Computed values

When LaPd2Si (R-3m) (on the lattice of LaPd2Ga) is calculated with DFT-HSE06 (remark: without LO-TO splitting), the ω_max(Γ) is 235 cm-1.
We ran DFT-PBEsol on IrO2 (P42/mnm) (+2% uniaxial strain along [100], other dimensions held) and found that its lowest q = 0 optical phonon frequency ν_opt (minus sign if imaginary) is 179.3 cm-1.